First-principles data

Ti11PbAl4O2 [Pm], close pair
functional: r2SCAN+rVV10
remark: doubtful: it includes the strain energy of another functional's geometry
E_int of the pair (< 0 for attraction): -0.117 eV

Mo5VTa6C2N6 [Cm, #8], two widely spaced dopants
functional: HISS
remark: doubtful: it includes the strain energy of another functional's geometry
E_int of the pair (< 0 for attraction): 0.113 eV